Task: estimate the r2SCAN+rVV10 result for Br₈HfZr (space group C2).
Answer: max. AOFM for longitudinal acoustic waves 128.30 10⁻¹⁵ s³/kg, highest value of the Brillouin figure n⁷p²/(ρv) 1001 10⁻⁹ m² s/kg, orientation-averaged dn/dp 51.87 10⁻³ per GPa and largest stress-optical coefficient 18.08 per TPa

Task: estimate the DFT-r2SCAN result for the (10-11) facet of AlB2-type lutetium diboride (space group P6/mmm).
Answer: workfunction 3.6 eV

Q: What does DFT-r2SCAN give for AlB₂N₂Ti₂ (space group R-3m)?
A: The mass density is 4.66 g/cm3, the energy above the lowest-energy combination of other phases is 145 meV per atom, the cohesive energy is 6.34 eV per atom and the density of states at the Fermi level is 0.17 per eV per atom.

Task: estimate the DFT-r2SCAN result for the (131) facet of post-perovskite calcium stannate.
Answer: E_surf 1.3 J m⁻²

Q: What does DFT-HSE06 give for CGaNSi (space group P3m1)?
A: The net spin moment is 0.0 Bohr magnetons per atom.

Task: estimate the a fit to the RPA's screening (on r2SCAN's bands) result for AlAs₈In₇ (space group F-43m).
Answer: screening parameter μ 1.16 Å⁻¹

Task: estimate the r2SCAN0, of the electrons alone, at long wavelengths result for Ba₂F₆Mg (space group P-3m1).
Answer: birefringence Δn 0.004 and refractive index 1.530

Q: What does DFT-r2SCAN give for BaBiK (space group P6₃/mmc)?
A: The ε∞ (r2SCAN) is 8.70.